surface reaction SiH2I2(a) → SiH2I(a) + I(a) on the Si termination of NbSi2(10-12) in the presence of 13.7 preadsorbed Si atoms per nm², slab cell with a surface area of 1.53 nm² / RPBE//rev-vdW-DF2 (remark: not checked against measurements; the surface itself rearranges; the layer has a lower arrangement that the search missed) / reaction energy E_rxn, non-interacting separate adsorbates: -1.19 eV
alpha-quartz SiO2 (P3221), Ga on Si's site next to Zr on Si's site, net spin 2 μB at charge +1 and 1 μB at charge 0, in a metastable form at charge 0 / HISS (remark: it has rearranged away from the named sites; the same atoms are lower as another defect; one vibration describes it poorly; such values missed their lab check) / effective phonon frequency ħΩ for charge state +1 in the +1/0 configuration coordinate diagram: 32 meV / dimensionless Huang–Rhys coupling constant S for the defect relaxing in charge state 0 from its charge +1 geometry: 75 / effective phonon frequency ħΩ for charge state 0 in the +1/0 configuration coordinate diagram: 33 meV
C_Si substitutional defect near the nitrided SiO2/4H-SiC(11-20) interface, Δz = 0.9 Å into 4H-SiC from interface 1 / HISS (remark: one site in one model; one charge is only metastable; the same calculation in HSE06 missed its lab check) / thermodynamic transition level ε(+2/+1) relative to the 4H-SiC valence band maximum: -0.47 eV / thermodynamic transition level ε(-1/-2) relative to the 4H-SiC valence band maximum: 4.51 eV
amorphous InGaZnO_x (In/Ga/Zn molar ratio 1/4/1), Ga atom (bonded to 4 O at 1.82 to 1.88 Å) (the 2nd highest in coupling of 3 such), melt-quench model no. 4, without defects / LAK on r²SCAN geometries (remark: such values missed their lab check; a learned potential made the glass) / ⁷¹Ga quadrupolar coupling constant C_Q: 16.3 MHz
pristine (010) facet of β-phase Ga2O3, Si atom (in H5Si2; bonded to 3 H and Si) of reacted Si2H6 (split into H5Si2 (on O) and H (on Ga)), adsorbate coverage of 0.73 per nm² / r²SCAN+rVV10 (remark: the surface is metastable, as it has a lower form; other products may be lower) / length of the shortest silicon–hydrogen bond: 1.48 angstrom / d_max(Si–H): 1.53 angstrom / Si–Si bond length: 2.34 angstrom / height above the topmost non-hydrogen atom of the adsorbate-free surface: 2.4 angstrom
perovskite SrHfO3 with 1 Zn for Hf and 2 La for Sr in 8 formula units, lowest arrangement found, stress-free, space group P1, pseudocubic axes a ≤ b ≤ c / GGA-PBEsol (remark: not checked against measurements) / unit-cell dimension a: 4.055 angstrom / b: 4.064 angstrom / lattice parameter c: 4.065 angstrom / V/f.u.: 66.98 Å3 / average cation–anion–cation bond angle between linked octahedra: 154.0 deg / greatest deviation of any interaxial angle from 90°: 0.7 deg
monoclinic ZrO2 (P21/c), C on O's site next to La on Zr's site, in its lowest form at each charge / HSE06 hybrid DFT (remark: not checked against measurements) / V_rel (q = +3, E_F = VBM): 13.5 Å3 / relaxation volume for q = +3, E_F at the CBM: 11.7 Å3 / slope of defect formation energy vs. (001) biaxial tensile strain, charge state +3, Fermi level at VBM: -255 meV/% / strain sensitivity of the charged-state formation energy at the VBM, q = +3, uniaxial tensile stress along [100], signed per unit tensile strain: 11 meV/%
bare TiN(100) surface, one impact of a neutral 5 eV H atom, θ = 0°, aim point 0.1 Å from the topmost Ti, impact parameter 0.10 Å to an Ti at depth 0.2 Å and 0.10 Å to an N at depth 2.2 Å, T = 0 K, depth positive below the host's top atom, negative above / r²SCAN molecular dynamics (remark: one trajectory, not a mean; leaves out the loss to the electrons, which may be larger) / projectile depth position (t = 0.3 fs): -2.66 angstrom / projectile depth position (t = 2.1 fs): -2.03 angstrom / projectile depth position (t = 3.9 fs): -1.40 angstrom / projectile depth position (t = 6.1 fs): -0.86 angstrom / projectile depth position (t = 7.1 fs): -0.96 angstrom / projectile depth position (t = 9.2 fs): -1.60 angstrom